Simulation summary

GdNiSb2 in P4/nmm / r²SCAN / electronic DOS at the Fermi energy 0.55 per eV per atom
YCo<sub>6</sub>P<sub>4</sub> in P-6m2 / r²SCAN / electronic DOS at the Fermi energy 0.31 per eV per atom
La<sub>2</sub>PdPt<sub>4</sub>Sn<sub>3</sub> in P-4m2 / r²SCAN / electronic DOS at the Fermi energy 0.60 per eV per atom
Mn<sub>2</sub>RhPd in Cmmm / r²SCAN / electronic DOS at the Fermi energy 0.59 per eV per atom
MgPdZn<sub>11</sub> in C2/m / r²SCAN / electronic DOS at the Fermi energy 0.29 per eV per atom
YIrGaAl4 in P4/mmm / r²SCAN / electronic DOS at the Fermi energy 0.22 per eV per atom
BaAlF<sub>6</sub> in R-3m / r²SCAN / electronic DOS at the Fermi energy 0.45 per eV per atom
filled skutterudite BaFe<sub>4</sub>Sb<sub>12</sub> / r²SCAN / electronic DOS at the Fermi energy 0.33 per eV per atom
Pt3Cu5 in Cmmm / r²SCAN / electronic DOS at the Fermi energy 0.45 per eV per atom
Ir<sub>3</sub>AuBi<sub>8</sub> in R-3 / r2SCAN+rVV10 / electronic DOS at the Fermi energy 0.62 per eV per atom
CrMnFe<sub>2</sub> in Immm / r²SCAN / electronic DOS at the Fermi energy 0.39 per eV per atom
Y<sub>2</sub>Mo<sub>2</sub>Si<sub>2</sub>C in C2/m / r²SCAN / electronic DOS at the Fermi energy 0.24 per eV per atom
TaW in P2<sub>1</sub>/m / r²SCAN / electronic DOS at the Fermi energy 0.77 per eV per atom
Cs<sub>2</sub>NaCdF<sub>6</sub> in Fm-3m / r²SCAN / electronic DOS at the Fermi energy 0.64 per eV per atom
Zr2FeAu in P4/mmm / r²SCAN / electronic DOS at the Fermi energy 0.74 per eV per atom
Sc4In5Al2 in P2/m / r²SCAN / electronic DOS at the Fermi energy 0.45 per eV per atom